Calculated properties

1. gas-phase dissociative electron attachment e⁻ + SiEt3 → SiEt2⁻ + C2H5: CCSD(T)//ωB97X-D3(BJ) (remark: not checked against measurements) thermodynamic energy threshold E_thr at 0 K 1.94 eV
2. an O vacancy holding one H in amorphous Ga-Zn oxide (Ga:Zn = 5:1), charge -1, with H bonded to Ga at 1.56 Å, and 2.44 Å from the nearest O: r2SCAN meta-GGA (remark: a learned potential made the glass; this method's wavenumbers just missed their lab check) frequency of the highest harmonic H mode 1888 cm⁻¹, QB(H) -0.40 e
3. midpoint geometry between the AbA-BcB and AbA-CaC stacking orders of R-type bilayer MoS2, P⊥ = 8 GPa, sites bottom → top, anions uppercase: rev-vdW-DF2 (remark: not checked against measurements; sensitive to the choice of valence shells) stacking energy (enthalpy) relative to AbA BcB 60.77 meV per unit cell, van der Waals gap (distance between facing atomic planes) 2.626 Å
4. Ru [P63/mmc], Na on Ru's site: r2SCAN meta-GGA (remark: not checked against measurements) E_sol(Na) vs. bulk Na 3.11 eV